Simulation summary

Formula	Method	Remark	ΔH_rxn at 298 K [kJ mol⁻¹]
gas-phase proton-transfer reaction Ti(CH3)Cl3 + N2H4 → Ti(NH2NH)(CH3)Cl2 + HCl	CCSD(T)//ωB97X-D3(BJ)	the same calculation in ωB97M-V missed its lab check on transition metals' reaction enthalpies	18.9